Q: What does PBE+D3(BJ) give for orthorhombic Sn₂S₃Se in Imm2 ((001)-plane biaxial strain: +0.75%)?
A: The calculated smallest direct gap is 0.631 eV.